Computed values

[PET-OMat-S (machine-learned potential)] trigonal KYZnCl6 (#149): volume = 30 Å³ per atom
[r2SCAN] tetragonal Pb2HfNbO6 (#123), ordering with P4/mmm symmetry, 33% of pairs unlike: volume = 14 Å³ per atom
[SOGGA] orthorhombic Cr2WCo5 (#65): volume = 11 Å³ per atom
[PBEsol] tetragonal V2N (#136): volume = 10 Å³ per atom